Computed values

Formula & Case & Method & Remark & Electronic energy of the intermediate relative to the separated reactants (with the bond whole and a new group other than water on the metal) [kJ/mol] & Electronic energy of the second transition state relative to the separated reactants (Sc-N breaks and H transfer) [kJ/mol] \\
\hline
the aqueous cleavage of the Sc-N bond of Sc(OH)2(H2O)-NHSc(OH)2(H2O) (a cluster model of ScN) by H3PO4 & 3 further explicit waters, etchant at 1 mol/L, a path on which the metal first binds the new group & ωB97M-V/SMD//B3LYP-D4 & this method missed its lab check; includes the metal's uptake of water; the metal may hold too few waters; forms with a further bridge, which can be much lower, were left out & -252.2 & -186.2 \\